Simulation summary

## H2O adsorbed on bare β-Si3N4(10-10), coverage 0.76 per nm², intact
r²SCAN+rVV10 results
closest bonding distance of adsorbate O to surface Si: 1.87 Å
largest O-H bond length change upon adsorption: 0.011 Å

## CoI₂* → CoI* + I* on Co(0001)
harmonic transition-state theory on RPBE//rev-vdW-DF2 results
remark: no saddle was found on the path
base-10 logarithm of the forward reaction rate constant in s⁻¹ at 200 °C: 11.2
base-10 logarithm of the forward reaction rate constant in s⁻¹ at 300 °C: 11.6
base-10 logarithm of the forward reaction rate constant in s⁻¹ at 400 °C: 11.9
log10 of the backward rate constant in site⁻¹ s⁻¹ at 300 °C and unit coverages: 11.8

## 2H-MoS2 (P63/mmc) with V on 12.5% of the Mo sites (2.3×10²¹ cm⁻³), bulk layered crystal, periodic array of neutral dopants, at the undoped r2SCAN+rVV10 lattice, no spin-orbit coupling
r²SCAN on r²SCAN+rVV10 geometries results
remark: not checked against measurements
doping-induced valence band edge shift (aligned at the host cores): 0.250 eV
retained spectral weight at the valence band maximum (VBM): 91 %
V contribution to the valence band maximum: 22 %
shift of the conduction band minimum on doping, referenced to the host atomic cores: 0.109 eV
unfolded weight at the conduction band edge Ec: 96 %
projection of the CBM state onto V: 4.7 %

## ZrNi2Si2 (space group I4/mmm), r2SCAN structure
r²SCAN + SOC results
ballistic conductance per unit area across the (001) plane: 0.903 ×10¹⁵ S/m²
ballistic conductance per unit area across the (100) plane: 0.698 ×10¹⁵ S/m²
ballistic conductance per unit area across the (110) plane: 0.670 ×10¹⁵ S/m²
ballistic conductance per unit area across the (101) plane: 0.745 ×10¹⁵ S/m²
ballistic conductance per unit area across the (111) plane: 0.681 ×10¹⁵ S/m²

## Ge dangling bond (backed by three Ge) with added OH near the interface of Al2O3 on Ge(001), 0.5 Å into the Ge from interface 2, the lower (001) face of Ge against Al2O3
r2SCAN results
remark: one site in one model; this method missed its lab check
equilibrium O-H bond length, charge state 0: 0.992 Å
harmonic O-H stretch frequency at charge 0: 3167 1/cm
fundamental O-H stretch frequency (anharmonic), charge state 0: 2788 1/cm
harmonic ω(O-D) at charge state 0: 2306 1/cm
anharmonic O-D stretch wavenumber at charge state 0: 2110 1/cm

## amorphous SiO₂ sandwiched between W(110) electrodes with 1.8 additional O atoms/nm², mean line of the regular Si atoms 3 to 5.5 Å from the metal in the amorphous SiO2 in a stack
PBEsol on r²SCAN geometries results
remark: one small model of the interface; the stack has a lower, rebuilt form; the frozen core made Si's shifts 12% too large in test molecules
site-to-site standard deviation of the initial-state Si 2p binding energy shift: 0.13 eV

## ZrN (space group Fm-3m), dissolved Ag, rich limits set by the pure elements or spontaneous vacancies, ignoring other compounds
RPBE on r²SCAN geometries results
remark: the same calculation in r2SCAN missed its lab check
Q (V_Zr mechanism, equilibrium, Zr-rich, from the most stable site): 5.06 eV
equilibrium activation energy Q for diffusion via N vacancies in the Zr-rich limit, measured from its lowest-energy site: 3.41 eV
equilibrium activation energy Q for diffusion via Zr vacancies in the N-rich limit, measured from its lowest-energy site: 3.09 eV
Q (V_N mechanism, equilibrium, N-rich, from the most stable site): 9.32 eV

## B on In's site in free-standing monolayer InSe
r²SCAN+rVV10 results
remark: a lower bound, as the guest's own compounds aren't counted; not checked against measurements
neutral defect formation energy under In-rich conditions, with μ_B referenced to α-B: 1.96 eV
neutral defect formation energy under Se-rich conditions, with μ_B referenced to α-B: 0.76 eV

## gas-phase reaction Cu(NEtMe) → CuH + MeN=CHMe
ωB97M(2)//PBE0-D3(BJ) results
remark: not checked against measurements
enthalpy of activation at 298 K (one step): 134.0 kJ/mol

## hafnon (HfO₄Si), As on the O site
DD-RSH-CAM results
remark: this method missed its lab check on levels
spectral width of the emission at T = 300 K (h⁺ capture, initial q = -1): 0.69 eV

## gas-phase reaction HfCp2Cl2 → HfCpCl2 + Cp
a collision-limit estimate on r²SCAN-D4//PBE0-D3(BJ) results
remark: not checked against measurements
upper limit of log10 k∞ (k∞ in s⁻¹) at 200 °C: -18.4
upper limit of log10 k∞ (k∞ in s⁻¹) at 300 °C: -11.6
upper limit of log10 k∞ (k∞ in s⁻¹) at 400 °C: -6.9

## freestanding AlN thin film with (101̄0) orientation and 6 cation layers derived from the wurtzite structure (P63mc), 2×1 cell, with 3 HF taken up on each face per 31 Å² cell
LDA on r²SCAN+rVV10 geometries results
remark: not checked against measurements; some molecules are loosely bound and turn easily; sensitive to the arrangement of H
absolute electrostatic potential energy difference between the vacuum regions on either side of the slab: 0.00 eV

## non-polar Pbcn phase of Hf₀.₅Zr₀.₅O₂ with 6.25% of the cations replaced by Sb and 1.56% of the O sites vacant for charge compensation, stress-free, one quasi-random Hf15Zr15Sb2O63 cell
PBEsol results
remark: not checked against measurements
shortest pseudocubic lattice parameter: 4.970 Å
middle pseudocubic lattice parameter: 5.212 Å
longest pseudocubic axis: 5.679 Å

## TaSi2 (space group P6422), (10-10) surface, outer planes as cut: Si/Ta2/Si/Si2 at depths of 0.0/0.8/1.5/2.2 Å
RPBE//rev-vdW-DF2 results
remark: not checked against measurements
specific surface energy (at mid-range chemical potentials): 2.40 J/m²

## amorphous InGaZnO₄ (a-InGaZnO₄), In atom (bonded to 5 O; to 6 O without the defect; 2.37 Å from the defect) at an O vacancy (charge 0; the missing O was bonded to 1 In, 2 Ga and 1 Zn; nearest metals Ga at 1.5 Å, Ga at 1.7 Å, Zn at 2.2 Å, In at 2.4 Å and Ga at 3.5 Å)
LAK on r²SCAN geometries results
remark: such values missed their lab check, which had only other elements; a learned potential made the glass; the sign means little, as η is near 1
QCC C_Q for In-115: -250 MHz

## the aqueous cleavage of the In-O bond of In(OH)2(H2O)-OIn(OH)2(H2O) (a cluster model of In2O3) by H2SO4, 3 further explicit waters, etchant at 1 mol/L, its parts already together, a path on which the metal first binds the new group
LC-ωPBE-D3(BJ)/SMD//B3LYP-D4 results
remark: this method missed its lab check; includes the metal's uptake of water; the metal may hold too few waters; forms with a further bridge, which can be much lower, were left out
Gibbs free energy change from the separated reactants to the product complex at 25 °C: -104.6 kJ/mol

## O in place of one Si atom in the top plane of the Si-terminated NbSi2(10-12) surface, O relaxes off the site
rev-vdW-DF2 results
remark: this method missed its lab check on pure metals
E_sub (O from H₂O(g) − H₂(g), Si to Si(s)): -0.43 eV
E_seg (vs. equivalent site 4.1 Å deep, negative when this site is preferred): -3.02 eV

## AsCu₂ (space group P4/nmm), r2SCAN structure
r²SCAN + SOC + Boltzmann transport with a constant mean free path results
remark: the same calculation in r2SCAN missed its lab check
apparent charge-carrier density from the modulus of the mean Hall constant at 295 K: 7.48 ×10²² cm⁻³
μ_Hall/ℓ (T = 295 K, MFP ℓ in nm): 0.799 cm²/(V s)

## Br substituting for one Ir atom at a depth of 4.4 Å in Ir(111)
rev-vdW-DF2 results
remark: this method missed its lab check on pure metals
formation energy of substitutional Br on the Ir site relative to HBr(g) − 1/2 H₂(g) and Ir(s): 4.66 eV

## initially bare TiN(100), then modified (N replaced by 3 F: 2.8 per nm²), recoil ejection of F from the surface, kick along the outward normal to the F atom, which has 2 F-Ti bonds to the surface and is outermost, 0.71 nm² cell at 0 K
r²SCAN molecular dynamics results
remark: not checked against measurements; the fragment may still share charge with the slab where its flight was stopped
threshold energy for recoil ejection: 9.34 eV
recoil-threshold to frozen-atom-removal energy ratio: 1.38

## intermediate formed when CoCl₂ undergoes gas-phase ligand exchange with Al(CH₃)₃ to yield Co(CH₃)Cl and Al(CH₃)₂Cl, quartet, with both the old and the new bonds
r²SCAN-D4//ωB97X-D3(BJ) results
remark: not checked against measurements
298 K enthalpy referenced to the isolated reactants: -135.5 kJ/mol

## one Pt atom on free-standing monolayer 1H-MoTe2 with O in place of one Te of the upper face
r²SCAN+rVV10 results
remark: not checked against measurements
activation energy for penetration of the sheet from its lowest-energy site: 1.11 eV

## gaseous Cu(acac)(NCMe), name: (acetonitrile)(acetylacetonato)copper
ωB97M-V without VV10//ωB97X-D3(BJ) results
remark: not checked against measurements
average static electronic dipole polarizability: 19.4 Å^3

## near-interfacial H_i defect in an a-Al₂O₃/a-InGa₃Zn₂O₈ stack, 3.0 Å into the amorphous InGa3Zn2O8 from interface 2, bonded to 1 O at charge +1, bonded to 1 Ga + 1 In at charge -1, Fermi level at the VBM of amorphous InGa3Zn2O8, against H2 molecules
HSE06 results
remark: one site in one model; not checked against measurements
formation energy of the defect with charge q = 0: 3.83 eV